Calculated properties

r2SCAN meta-GGA run on BaEu2(PO4)2 (R-3m) finished: electron effective mass = 1.60 m_e
r2SCAN+rVV10 run on Cd₂PbCs₂S₄ (C2/m) finished: electron effective mass = 0.55 m_e
r2SCAN+U run on Zr₃MnCs₂O₈ (R3m) finished: electron effective mass = 2.40 m_e
r2SCAN meta-GGA run on GaSbO3 (Pcca) finished: electron effective mass = 0.39 m_e